## Cd3PBr2Cl in Pm
PET-OMAD-S (machine-learned potential) results
shear modulus (VRH average): 6.07 GPa
E_VRH: 15.97 GPa
isotropic Poisson ratio (VRH): 0.315
longitudinal sound velocity vl (polycrystalline): 2.323 km/s
transverse acoustic velocity vT in polycrystalline form: 1.208 km/s
elastic Debye temperature θD: 126.6 K

## Hf₃Ge₃N₈ in R3̄m
SevenNet-l3i5 (machine-learned potential) results
shear modulus (VRH average): 103.0 GPa
E_VRH: 260.3 GPa
stiffness matrix element C11: 332.1 GPa
stiffness matrix element C12: 107.6 GPa
stiffness matrix element C13: 108.2 GPa
stiffness matrix element C33: 340.9 GPa

## W₂MoSiC₄ in P3m1
PET-OMat-S (machine-learned potential) results
shear modulus (VRH average): 65.47 GPa
E_VRH: 178.7 GPa
stiffness matrix element C11: 284.2 GPa
stiffness matrix element C12: 149.3 GPa
stiffness matrix element C13: 187.7 GPa
stiffness matrix element C33: 431.3 GPa

## BaZn₂MgSi₂O₈ in P3̄
GGA-PBEsol results
shear modulus (VRH average): 64.29 GPa
E_VRH: 164.1 GPa
stiffness matrix element C11: 241.2 GPa
stiffness matrix element C12: 102.7 GPa
stiffness matrix element C13: 64.00 GPa

## ordered GeI₀.₇₅Br₁.₂₅ in Cm
rVV10 results
shear modulus (VRH average): 9.61 GPa
E_VRH: 24.74 GPa
highest zone-center phonon frequency of the computed cell: 175.6 cm-1
mixing energy relative to GeI₂ and GeBr₂ in the P3̄m1 structure: 6.122 meV atom⁻¹
isotropic Poisson ratio (VRH): 0.286

## RhPdCu₆ in P4/mmm
GGA-PBEsol results
shear modulus (VRH average): 51.29 GPa
E_VRH: 140.9 GPa
stiffness matrix element C11: 214.1 GPa
stiffness matrix element C12: 177.5 GPa
stiffness matrix element C13: 166.6 GPa
stiffness matrix element C33: 221.3 GPa

## ReFe₄ in I4/mmm
PET-OMat-S (machine-learned potential) results
shear modulus (VRH average): 94.38 GPa
E_VRH: 244.3 GPa
stiffness matrix element C11: 281.1 GPa
stiffness matrix element C12: 151.1 GPa
stiffness matrix element C13: 163.9 GPa
stiffness matrix element C33: 260.6 GPa

## Ca₂SnTe₃ in Immm
GGA-PBEsol results
shear modulus (VRH average): 24.15 GPa
E_VRH: 60.89 GPa
isotropic Poisson ratio (VRH): 0.261
longitudinal sound velocity vl (polycrystalline): 3.822 km/s
transverse acoustic velocity vT in polycrystalline form: 2.175 km/s

## CoAlSi in F4̄3m
MACE-MPA-0 (machine-learned potential) results
shear modulus (VRH average): 47.75 GPa
E_VRH: 128.2 GPa
stiffness matrix element C11: 166.8 GPa
stiffness matrix element C12: 119.2 GPa
stiffness matrix element C44: 75.89 GPa
isotropic Poisson ratio (VRH): 0.342

## ScAlSn in I4/mmm
PET-OMat-S (machine-learned potential) results
shear modulus (VRH average): 26.95 GPa
E_VRH: 71.40 GPa
stiffness matrix element C11: 110.0 GPa
stiffness matrix element C12: 57.55 GPa
stiffness matrix element C13: 33.18 GPa
stiffness matrix element C33: 142.7 GPa

## AgNb₂B₆ in P6/mmm
PET-OMAD-S (machine-learned potential) results
shear modulus (VRH average): 122.1 GPa
E_VRH: 312.6 GPa
stiffness matrix element C11: 450.0 GPa
stiffness matrix element C12: 130.5 GPa
stiffness matrix element C13: 165.8 GPa
stiffness matrix element C33: 325.9 GPa

## In₃Ga₄As₇ in R3m
GGA-PBEsol results
shear modulus (VRH average): 33.15 GPa
E_VRH: 84.30 GPa
stiffness matrix element C11: 109.3 GPa
stiffness matrix element C12: 38.90 GPa
stiffness matrix element C13: 33.35 GPa
stiffness matrix element C33: 123.6 GPa

## LiCdPO₄ in I4̄
MACE-MPA-0+D3(BJ) (machine-learned potential) results
shear modulus (VRH average): 20.63 GPa
E_VRH: 55.74 GPa
stiffness matrix element C11: 91.21 GPa
stiffness matrix element C12: 49.24 GPa
stiffness matrix element C13: 53.23 GPa
stiffness matrix element C33: 69.96 GPa

## ordered Ba₀.₅Sr₀.₅Cl₂ in P4/mmm, SL with (m, n) = (1, 1)
LDA results
shear modulus (VRH average): 14.68 GPa
E_VRH: 39.54 GPa
isotropic Poisson ratio (VRH): 0.347
longitudinal sound velocity vl (polycrystalline): 4.185 km/s
transverse acoustic velocity vT in polycrystalline form: 2.026 km/s
elastic Debye temperature θD: 222.2 K

## In₃PSb₂ in Imm2
LDA results
shear modulus (VRH average): 25.28 GPa
E_VRH: 65.41 GPa
isotropic Poisson ratio (VRH): 0.294
HV (empirical estimate): 3.818 GPa
longitudinal sound velocity vl (polycrystalline): 3.927 km/s
transverse acoustic velocity vT in polycrystalline form: 2.123 km/s

## CaAgSb in P6₃mc
PET-OMAD-S (machine-learned potential) results
shear modulus (VRH average): 32.15 GPa
E_VRH: 81.00 GPa
stiffness matrix element C11: 109.9 GPa
stiffness matrix element C12: 56.48 GPa
stiffness matrix element C13: 25.86 GPa
stiffness matrix element C33: 83.24 GPa

## Cd₃Hg₂STe₄ in R3m
Stillinger-Weber (force field) results
shear modulus (VRH average): 19.72 GPa
E_VRH: 51.77 GPa
stiffness matrix element C11: 74.26 GPa
stiffness matrix element C12: 32.59 GPa
stiffness matrix element C13: 30.54 GPa
stiffness matrix element C33: 78.25 GPa

## Sr₂ScRuO₆ in Fm3̄m
MACE-MPA-0 (machine-learned potential) results
remark: not the ground state
shear modulus (VRH average): 75.91 GPa
E_VRH: 194.8 GPa
stiffness matrix element C11: 277.9 GPa
stiffness matrix element C12: 85.30 GPa
stiffness matrix element C44: 64.69 GPa
isotropic Poisson ratio (VRH): 0.283

## Mg2CuGaTe4 in I-42m
r²SCAN results
shear modulus (VRH average): 18.33 GPa
E_VRH: 48.36 GPa
stiffness matrix element C11: 59.06 GPa
stiffness matrix element C12: 36.74 GPa
stiffness matrix element C13: 36.54 GPa

## NbOsBi in F4̄3m
PET-OMat-S (machine-learned potential) results
shear modulus (VRH average): 57.34 GPa
E_VRH: 153.4 GPa
stiffness matrix element C11: 245.4 GPa
stiffness matrix element C12: 114.0 GPa
stiffness matrix element C44: 52.36 GPa
isotropic Poisson ratio (VRH): 0.338

## ScAg5Si in P4/mmm
PET-MAD-S 1.6 (machine-learned potential) results
remark: doubtful: it relaxed to a cell whose proportions differ from the given one's by over 8%
shear modulus (VRH average): 16.75 GPa
E_VRH: 46.98 GPa
stiffness matrix element C11: 99.84 GPa
stiffness matrix element C12: 79.81 GPa
stiffness matrix element C13: 67.23 GPa
stiffness matrix element C33: 96.88 GPa

## SrRuRhSi₂ in I4̄m2
PET-OMat-S (machine-learned potential) results
shear modulus (VRH average): 66.36 GPa
E_VRH: 157.5 GPa
stiffness matrix element C11: 217.9 GPa
stiffness matrix element C12: 81.88 GPa
stiffness matrix element C13: 40.37 GPa
stiffness matrix element C33: 87.70 GPa

## LaNbS₄ in C2/c
MACE-MPA-0 (machine-learned potential) results
shear modulus (VRH average): 21.60 GPa
E_VRH: 57.56 GPa
isotropic Poisson ratio (VRH): 0.333
longitudinal sound velocity vl (polycrystalline): 4.534 km/s
transverse acoustic velocity vT in polycrystalline form: 2.271 km/s
elastic Debye temperature θD: 263.7 K

## Li₂ScO₆Cl in R3̄
MACE-MPA-0 (machine-learned potential) results
shear modulus (VRH average): 68.92 GPa
E_VRH: 172.2 GPa
stiffness matrix element C11: 201.5 GPa
stiffness matrix element C12: 60.28 GPa
stiffness matrix element C13: 70.36 GPa
stiffness matrix element C33: 228.4 GPa